Calculated properties

Q: What does evGW0@r2SCAN give for monoclinic AgCdGaSe3 (space group Cm, no. 8)?
A: The calculated bandgap is 0.79 eV.

Q: What does HSE06 give for Hf2Ta2CN3 (space group P3m1)?
A: The calculated bandgap is 0.00 eV.

Task: estimate the HSE06 result for monoclinic Ca2As2O7 (space group C2/m, no. 12) (on the lattice of Ca2Ta2O7).
Answer: calculated bandgap 4.96 eV

Task: estimate the HISS result for monoclinic Hg2Al (space group P21/m, no. 11).
Answer: calculated bandgap 0.00 eV